Simulation summary

formula  space group  method  result
Ta6 W1  C2/m  r²SCAN  average distance from Ta to its 8 nearest neighbors 2.850 Å
Pd1 Ta4 V1  Amm2  r²SCAN  average distance from Ta to its 8 nearest neighbors 2.796 Å
Ta2NbMo9  Immm  r²SCAN  average distance from Ta to its 8 nearest neighbors 2.758 Å
Mo1 Nb12 Ta3  Amm2  r²SCAN  average distance from Ta to its 8 nearest neighbors 2.864 Å
Nb2 S11 Se1 Ta2  Pm  r2SCAN+D3(BJ)  average distance from Ta to its 8 nearest neighbors 2.535 Å; average distance from Nb to its 8 nearest neighbors 2.556 Å
Pd1 Ta3 V2  Cmmm  r²SCAN  average distance from Ta to its 8 nearest neighbors 2.747 Å